Compound, Case, Method, Remark, "Intrinsic coercive field from the maximum slope of the switching path, forward [MV/cm]", Intrinsic Ec from the steepest slope of the path (backward) [MV/cm]
polar o-HfO2 with 12.5% of the cations replaced by Ti, "0% biaxially strained (001) film, disorder represented by a single Hf28Ti4O64 SQS, concerted polarization flip, polar and spacer layers exchanging roles", r2SCAN+rVV10, this method missed its lab check; real films switch at far lower fields, 19.3, 20.7